Simulation summary

DFT (LDA) gives Sn5Ge3Si4 (Pm) a density of states N(E) averaged over approximately E_F ± 0.4 eV of 0.088 states/eV per atom.
vdW-DF-cx gives the (001) surface of magnesium sulfide (MgS) (P42/mnm) (10.2 Å slab) (remark: doubtful: it includes the strain energy of another functional's geometry) a specific surface energy of 0.76 J/m².
DFT (LDA) predicts that HfPdNiAl (P-6m2) has a theoretical energy band gap of 0.00 eV.
DFT (r2SCAN) predicts that the (111) surface of intermetallic SrTl3 (Pm-3m) (8.4 Å slab) has a work function φ of 3.21 eV.
r²SCAN+D3(BJ)-ATM gives the (11-20) surface of HKNaP (P3m1) (7.4 Å slab) a specific surface energy of 0.48 J/m².
HSE06+D3(BJ) predicts that a 2D sheet of HfSeTe (C2/m) (layer count 1) has a theoretical energy band gap of 0.54 eV.
DFT (r2SCAN) gives intermetallic Ti2Pt (I4/mmm) a theoretical energy band gap of 0.00 eV.
optB88-vdW predicts that cadmium titanium nitride (CdTiN2) (Pna21) (remark: doubtful: it includes the strain energy of another functional's geometry) has a ΔH_f of -1.12 eV per atom.
BEEF-vdW gives a Zr_Ga center in CsCl-type CoGa (1 in every 16 substituted) (remark: doubtful: it includes the strain energy of another functional's geometry) a substitutional energy of -0.68 eV.
PBE0 predicts that Pb substituting for Sn in Cu2ZnSnS4 (Pmn21) (1 in 4) (remark: doubtful) has a theoretical width of the largest electronic gap close to E_F of 1.269 eV.
WC predicts that an Al_Mn center in rutile MnO2 (1 in every 8 substituted) has a density of states N(E) averaged over approximately E_F ± 0.4 eV of 0.293 states/eV per atom, a spin polarisation in the vicinity of the Fermi level of 9.77 %, a total spin magnetic moment of the cell of 2.591 μB and a maximum site-projected spin moment of 2.445 μB.
DFT (r2SCAN) gives AgCuS2SeSn (P21) a calculated density of 5.176 g cm⁻³, a mean nearest-neighbour (NN) spacing of 2.374 angstrom, a lattice parameter along the a axis of 6.910 angstrom, a b-axis length of 6.635 angstrom, a lattice constant c of 6.971 angstrom and a β angle of the conventional unit cell of 119.6 °.
HISS gives the (100) surface of K3OBr (P4/mbm) (14.5 Å film) (remark: doubtful: it includes the strain energy of another functional's geometry) a specific surface energy of 0.29 J/m².
DFT (r2SCAN) predicts that Sr6AlGaO2 (Fm-3m) has a bulk modulus B of 43 GPa.
DFT (PBEsol) predicts that indium zirconium fluoride (In2ZrF6) (C2/m) (remark: doubtful: it relaxed to a cell whose proportions differ from the given one's by over 8%; without LO-TO splitting) has an ω_max(Γ) of 567 cm^-1.
DFT (r2SCAN) gives the (110) surface of intermetallic Hf4CuZn3 (P4/mmm) (4.6 Å slab) a work function φ of 4.02 eV.
PET-OMat-S (machine-learned potential) gives the (10-10) surface of intermetallic Ca3ZnAl3Sn2 (P-62m) (12.6 Å slab) a specific surface energy of 0.69 J/m².
rev-vdW-DF2 predicts that strontium magnesium iodide (SrMg2I6) (C2/m) has a ΔH_f of -1.58 eV per atom.
DFT (r2SCAN) predicts that the (110) surface of intermetallic Ba5Ag (P4/mmm) (8.8 Å slab) has a specific surface energy of 0.34 J/m².
PET-OMat-S (machine-learned potential) gives Cd substituting for Al (next to 2 As and 2 Sb) in GaAl3As3Sb (Amm2) (1 in 12) a substitutional energy of 1.07 eV.
HSE12s gives Pd substituting for In in antiperovskite Sc3InN (Pm-3m) (25% Pd) a density of states N(E) averaged over approximately E_F ± 0.4 eV of 0.314 states/eV per atom.
hybrid DFT (HSE06) gives the (100) surface of intermetallic YScGa (Pnma) (7.6 Å slab) (remark: doubtful: the gap is so narrow that the bands may be crossed or inverted) a theoretical min. direct gap of 0.093 eV.
r²SCAN+SOC gives hafnium niobium tungsten carbide (HfNb2WC3) (R3m) a density of states N(E) averaged over approximately E_F ± 0.4 eV of 0.338 states/eV per atom.
DFT (PBEsol) predicts that pyrochlore In2Ir2O7 has a density of states N(E) averaged over approximately E_F ± 0.4 eV of 0.619 states/eV per atom, an arithmetic mean of the Voigt and Reuss shear moduli of 92.03 GPa, an E_VRH of 240.0 GPa, a single-crystal elastic constant C11 of 333.2 GPa, a single-crystal elastic constant C12 of 139.1 GPa and a single-crystal elastic constant C44 of 88.84 GPa.
DFT (LDA) predicts that intermetallic Zr2In (P63/mmc) has a theoretical energy band gap of 0.00 eV.
DFT (PBEsol) gives Ni6Zn2Ge (P-62m) (remark: without LO-TO splitting) an ω_max(Γ) of 289 cm^-1.
DFT (r2SCAN) gives a neutral C_i center in intermetallic Cu2Zn3 (Fdd2) (30-atom supercell) a density of states N(E) averaged over approximately E_F ± 0.4 eV of 0.211 states/eV per atom.
LAK gives intermetallic OsGa2 (Fddd) a theoretical energy band gap of 1.09 eV.
DFT (r2SCAN) gives an Au_Zn center in Ag2O4SiZn (Pc) (1 in every 4 substituted) a total spin magnetic moment of the cell of 1 μB and a maximum site-projected spin moment of 0.247 μB.
DFT (r2SCAN) gives ordered Ta0.5Nb0.5Mo5 (C2/m) a cell volume per atom of 16.0 A^3/atom.
hybrid DFT (HSE06) gives GePb4Te5 (I4) a cell volume per atom of 33.4 A^3/atom.
HSE03 gives a sheet of Zr2S3Se (C2/m) (1 layer) a theoretical energy band gap of 1.46 eV.